Crystal & Symmetry & Method & V/N [A^3/atom] \\
\hline
NaMg2Zr3 & P-6m2 & r2SCAN+rVV10 & 24.1 \\